Computed values

| crystal | space group | system | method | remark | result |
|---|---|---|---|---|---|
| N/Rh(211) (stepped surface) | - | least strongly bound atom of the N adlayer (5.6 nm⁻², 4 per cell), lowest-energy site, other adatoms remaining on the surface | rev-vdW-DF2 | metastable, as a structure with two adatoms bonded lies lower | height h of N above the top atoms of the bare surface 0.09 Å; shortest d(N–Rh) 2.02 Å; distance from N to its nearest N neighbor in the adlayer 3.83 Å; Bader charge on N -0.78 e |
| alpha-Al₂O₃ | - | substitutional chlorine impurity at the oxygen site neighboring a substitutional gallium impurity at the aluminum site (Cl_O–Ga_Al), charge +2, spin 1/2, about C1 symmetry, nucleus: Al with 6 O at 1.81 to 2.02 Å, 1.86 Å from the atom with the most spin | DD-PBE0 on HSE06 geometries | the isotropic part lacks core polarization | ²⁷Al isotropic hyperfine coupling constant -30.0 MHz; ²⁷Al dipolar hyperfine coupling b (A∥ = a_iso + 2b) 0.93 MHz |
| Fd-3m diamond containing 2.8×10²¹ cm⁻³ of substitutional Te (1.56% of all C sites) | - | periodically repeated neutral impurity with 3m point symmetry, at the pure host's r2SCAN lattice constants, SOC not included | HSE06 on r2SCAN geometries | not checked against measurements | theoretical intrinsic band gap of the host material 5.295 eV |
| amorphous indium zinc oxide with an atomic In:Zn ratio of 2:1 | - | Zn atom (bonded to 4 O; 2.83 Å from the defect) at an O vacancy (charge +2; the missing O was bonded to 3 In; nearest metals In at 2.4 Å, In at 2.5 Å, Zn at 2.8 Å, In at 3.2 Å and In at 3.4 Å) | DFT (r2SCAN) | not checked against measurements; a learned potential made the glass; without the cell's charged background, about 0.2 eV higher per unit of positive charge; with the core hole its sign may differ | initial-state Zn 1s core-level binding energy shift relative to the Zn average in the defect-free film 0.29 eV; Zn 1s binding energy shift without final-state effects, relative to the same atom in the absence of the defect 0.17 eV |
| α-Ga₂O₃ (R-3c) with Si at 6.25% of the Ga positions and a dopant density of 2.6 × 10²¹ /cm³ | - | periodic charge-neutral doping, pristine r2SCAN lattice constants, SOC not included | HSE06 on r2SCAN geometries | this method missed its lab check | theoretical doping-induced band gap change between the host-like band edges -0.340 eV |
| homogeneous gas reaction in which Sn(CH₃)₄ and GeH₄ swap ligands to yield SnH(CH₃)₃ and GeH₃CH₃ | - | - | PW6B95-D3(BJ)//ωB97X-D3(BJ) | not checked against measurements | molar reaction enthalpy ΔrH at T = 298 K -3.1 kJ mol⁻¹ |
| the gas-phase ligand exchange RhF6 + TiCl4 → RhClF5 + TiCl3F | - | - | PBE0-D3(BJ)//ωB97X-D3(BJ) | not checked against measurements | transition-state enthalpy relative to the free reactants at 298 K for the quartet pathway -42.6 kJ mol⁻¹ |
| Sb₂Te₃ | - | Sb primary knock-on atom (PKA), tetradymite-type (R-3m), 6-fold Te coordination of the PKA, 140 atoms, 0 K, r2SCAN+rVV10 lattice constants, PKA direction [-0.49 -0.51 1 -0.26] in four-index hexagonal notation, 24° from the nearest PKA→neighbour bond vector, passing 1.3 Å from the Te atom 2.9 Å along its path | r2SCAN molecular dynamics | not checked against measurements; from the kinematics of one head-on collision with a free atom | E_min of H ions to transfer Ed (any surviving defect) 384 eV; E_min of He ions to transfer Ed (any surviving defect) 101 eV; E_min of B ions to transfer Ed (any surviving defect) 41.7 eV; E_min of F ions to transfer Ed (any surviving defect) 26.8 eV; E_min of Ar ions to transfer Ed (any surviving defect) 16.8 eV; E_min of As ions to transfer Ed (any surviving defect) 13.3 eV |
| Al at the Si site near the Si₃N₄-on-Al₀.₂₅Ga₀.₇₅N polar-face interfaces | - | within amorphous Si₃N₄, 2.6 Å from interface 1 (Al₀.₂₅Ga₀.₇₅N (0001), metal face, against Si₃N₄), 4 N neighbours at the site | TASK | one site in one model; shallow levels aren't counted; the defect moves or rebonds away from this site; a charge that is stable in HSE06 wasn't tried in r2SCAN | most stable defect charge state with the Fermi energy at the valence-band maximum of Al₀.₂₅Ga₀.₇₅N 2 e; stable defect charge state at EF = EC of Al₀.₂₅Ga₀.₇₅N -1 e |
| O interstitial near the m-HfO₂(001)/a-SiO₂ interface | - | inside the monoclinic HfO₂ layer, 0.1 Å away from interface 1, 1-fold coordinated by O at charge +2 and 2-fold by Si at charge -2 | hybrid DFT (HSE06) | one site in one model; the defect moves or rebonds away from this site; its depth differs with its charge | total spin magnetization in charge state +2 2 Bohr magnetons; distance from the O atom to its nearest bonded neighbour, O, charge state +2 1.191 Å; partial charge of the oxygen atom from intrinsic atomic orbitals, charge state +2 0.01 e; highest Hirshfeld atomic spin density, on O, q = +2 0.99 Bohr magnetons |
| reaction Ru(EtCp)2* → Ru(cyclo[C(CHCH3)CHCHCHCH])(EtCp)* + H* on Al-terminated RuAl(100) precovered with 22.3 Ru per nm² | - | surface cell area 1.61 nm² | optB88-vdW//rev-vdW-DF2 | the same calculation in rev-vdW-DF2 missed its lab check on clean surfaces' barriers; the search may have missed a lower arrangement of the layer; it binds differently on the clean surface | change in transition-state energy from the clean surface, with both energies relative to the gas -5.39 eV |
| the reaction Ni(CH2CHCH2)(Cp)* → Ni(cyclo[CCHCHCHCH])(CH2CHCH2)* + H* on Si-terminated NiSi2(111) precovered with 5.2 H per nm² | - | 1.15 nm² cell | r2SCAN+rVV10//rev-vdW-DF2 | the same calculation in rev-vdW-DF2 missed its lab check on clean surfaces' barriers; DFT didn't follow the whole path | activation energy from the adsorbed reactant 0.99 eV; apparent activation energy relative to the gas-phase reactant -0.77 eV; change in transition-state energy from the clean surface, with both energies relative to the gas 0.06 eV |
| ZnGaInO₄ | P2/m, monoclinic | substitutional lithium impurity at the zinc site neighboring a substitutional tungsten impurity at the indium site (Li_Zn–W_In), Ga/Zn row ordering, q = +1, S = 1/2, In site (6 × O, mean distance 2.19 Å), ~C1 symmetry | r2SCAN on HSE06 geometries | sensitive to the k-mesh | integrated spin density summed over all Ga sites 0.01 electrons; integrated spin density summed over all In sites 0.04 electrons; integrated spin density summed over all Li sites 0.00 electrons; integrated spin density summed over all O sites 0.20 electrons; integrated spin density summed over all W sites 0.74 electrons; integrated spin density summed over all Zn sites 0.00 electrons |
| rhenium-doped 2H-MoSe₂ (P63/mmc) at a doping level of 6.7×10²⁰ atoms/cm³ (4.17% Mo-site substitution) | - | ordered uncharged dopants in a bulk layered crystal, r2SCAN+rVV10-optimized lattice of the undoped material, spin-orbit effects ignored | LAK on r2SCAN+rVV10 geometries | the same calculation in HSE06 missed its lab check | electron optical mass (pristine host, rigid-band model, same carrier concentration) 0.682 m_e; unscreened plasmon energy of the undoped host at matched electron density in the rigid-band approximation (RBA) 1.17 eV |
| CH₃CH₂I* → CH₂CH₂I* + H* on EtCp-precovered Mo(110) (2.3 EtCp/nm²) | - | surface cell area 1.75 nm² | optB88-vdW//rev-vdW-DF2 | the same calculation in rev-vdW-DF2 missed its lab check on clean surfaces' barriers; the path may rise further; any barrier to entering the layer is left out; only an estimate, as no saddle converged; a reactant or product has no intact minimum; further bonds break past the saddle | apparent activation energy relative to the gas-phase reactant -0.53 eV |
| Te on Si's site near the interface of pseudomorphic Si0.75Ge0.25 on Si(001) | - | 2.0 Å into the Si from interface 1, Si coordination 4 | hybrid DFT (HSE06) | one site in one model; this method missed its lab check | effective U for charge state +1 0.25 eV |
| Ru(101̄0) bearing 1.1 terrace O per nm² | - | etch step *RuO2 + *O → RuO3(g) (the Ru is an adatom, and takes O from the terrace), 0.92 nm² surface cell | transition-state theory on r2SCAN+rVV10 | not checked against measurements; a higher saddle may lie on the way; its electronic state is in doubt; r2SCAN+rVV10's magnetism here may be an artefact; the products lie above the transition state; the saddle may be that of another motion | log10 of the barrier-crossing rate constant in s⁻¹ at 25 °C 0.8; log10 of the barrier-crossing rate constant in s⁻¹ at 250 °C 6.0; log10 of the barrier-crossing rate constant in s⁻¹ at 600 °C 8.7 |
| amorphous gallium zinc oxide with an atomic Ga:Zn ratio of 1:5 | - | O atom (bonded to 4 Zn; 2.56 Å from the defect) at an O vacancy holding two H (charge 0; as two H on metals; the missing O was bonded to 1 Ga and 3 Zn; nearest metals Ga at 1.6 Å, Zn at 2.1 Å, Zn at 2.2 Å, Zn at 3.0 Å and Zn at 3.5 Å) | HSE06 on r2SCAN geometries | such values missed their lab check; a learned potential made the glass; includes a lasting rearrangement of the glass | ¹⁷O C_Q -2.27 MHz |
| Ge | - | substitutional silver impurity (Ag_Ge), experimental lattice parameters, q = -2, S = 1/2, approximately Cs symmetry | DD-PBE0 on HSE06 geometries | probably depends on the cell's size; sensitive to the k-mesh | integrated spin density summed over all Ag sites 0.12 electrons; integrated spin density summed over all Ge sites 0.88 electrons |
| sulfur in-diffusion at Ti(0001) | - | starting at the energetically preferred surface site and ending at the preferred site in the first 2.15 Å below the surface, 1.9 S atoms/nm² | rev-vdW-DF2 + harmonic transition-state theory | not checked against measurements; magnetic, but relaxed without spin; a whole plane shifted sideways, so it may depend on the slab's size; rough, as the saddle is mainly a motion of other atoms | decadic logarithm of the 200 °C rate coefficient in s⁻¹ -4.2; decadic logarithm of the 300 °C rate coefficient in s⁻¹ -1.3; decadic logarithm of the 400 °C rate coefficient in s⁻¹ 0.7 |
| amorphous In-Ga-Zn oxide (In:Ga:Zn = 2:3:1) | - | O atom (bonded to 1 In and 3 Ga; 3.08 Å from the defect) at an O vacancy (charge 0; the missing O was bonded to 2 In and 1 Ga; nearest metals Ga at 1.5 Å, In at 2.4 Å, In at 2.5 Å, Zn at 2.9 Å and Ga at 2.9 Å) | DFT (r2SCAN) | not checked against measurements; a learned potential made the glass; with the core hole its sign may differ | initial-state O 1s core-level binding energy shift relative to the O average in the defect-free film 0.29 eV; O 1s binding energy shift without final-state effects, relative to the same atom in the absence of the defect 0.09 eV |
| thermal ALD of CoAl on Al/Co-terminated CoAl(110) from Co(iPr-dad)2, then AlCl3, then H2 | - | doses: 10 Pa for 2 s then 100 Pa for 10 s then 100 Pa for 10 s, with 5 s purges, iPr-dad: 1,4-diisopropyl-1,4-diazabutadiene | a mean-field microkinetic model on optB88-vdW//rev-vdW-DF2 (worse than guessing on published processes) | this model missed its lab check; the model has no sink for the precursor's carbon, so any that stays limits growth; no growth of CoAl, with solid AlN favoured; that may be false, as this functional puts deposition too far uphill | net per-cycle Co growth at 200 °C 0.045 atoms/nm² |
| reaction Ir(hfac)(CO)2* → Ir(hfac)(CO)* + CO* on Ir(211) precovered with 7.7 NH per nm² | - | 1.82 nm² cell, hfac: hexafluoroacetylacetonate | harmonic transition-state theory on rev-vdW-DF2 | this method missed its lab check on clean surfaces' barriers; may be too fast, as any rise to the separated fragments isn't counted | log10 of the probability of reaction per impinging gas molecule at 300 °C, provided the layer does not block it 0.0 |
| the transition state of the gas-phase protolysis MgCp2 + HCOOH → Mg(HCOO)Cp + CpH | - | singlet path | ωB97X-D3(BJ) | - | length of the breaking Mg–C bond 2.38 Å; Mg-C Mayer bond order (breaking bond) 0.71; length of the breaking H–O bond 1.27 Å; H-O Mayer bond order (breaking bond) 0.42; interatomic distance R(Mg-O) of the incipient bond 1.94 Å; Mayer's bond order for the nascent magnesium-oxygen bond 0.43 |